First-principles data

Q: What does r²SCAN give for ZrTiInN (#164)?
A: The bulk modulus K is 143 GPa.

Task: estimate the r²SCAN result for Ta8Ru (#139).
Answer: second-order elastic constant C11 305 GPa, second-order elastic constant C12 158 GPa, second-order elastic constant C13 182 GPa, second-order elastic constant C33 296 GPa, second-order elastic constant C44 68.1 GPa and second-order elastic constant C66 59.1 GPa

Q: What does r²SCAN+U give for Li5Co2MnO8 (P1)?
A: The cell volume per atom is 8.0 A^3/atom.

Task: estimate the r²SCAN result for CdSO4·H2O (#14).
Answer: CBM effective mass 0.53 m0

Task: estimate the r²SCAN result for Na2SrGdF8 (#119).
Answer: D(EF) 0.63 per eV per atom

Task: estimate the HSE06 result for Cs3BaCa2Cl9 (#164).
Answer: theoretical VBM–CBM gap 6.46 eV

Q: What does r²SCAN give for ScCoNiZn (#216)?
A: The magnetization M is 0.00 Bohr magnetons per atom.

Q: What does r²SCAN give for EuCu2Si2 (#139)?
A: The mean net atomic charge of Eu from Bader analysis is 1.36 e, the mean net atomic charge of Cu from Bader analysis is -0.27 e and the mean net atomic charge of Si from Bader analysis is -0.41 e.